compound; case; functional; remark; result
first transition state in the aqueous cleavage of the Sn-O bond of Sn(CH3)(OH)2-OSn(OH)2CH3 (a cluster model of a tin-oxo resist) by HF with H3O⁺; "3 further explicit waters, etchant at 1 mol/L, its parts already together, a path on which the metal first binds the new group; at this point: Sn-F forms and H transfer"; ωB97M-V/SMD//B3LYP-D4; the vibrations don't confirm a saddle; "Wiberg bond index of the Sn–O bond to the leaving group 0.53; q_IAO(central Sn) 1.86 e; IAO partial charge of the leaving oxygen atom -0.84 e; Sn-F Wiberg bond order (forming bond) 0.06"
second transition state for cleavage of the Sn–O bond in the SnO2 cluster model Sn(OH)2F-OSn(OH)3 by HF2⁻ in water; "3 further explicit waters, etchant at 1 mol/L, a path on which the metal first binds the new group; at this point: Sn-F forms and H transfer"; ωB97M-V/SMD//B3LYP-D4; -; "Wiberg bond index of the Sn–O bond to the leaving group 0.43; q_IAO(central Sn) 2.05 e; IAO partial charge of the leaving oxygen atom -0.86 e"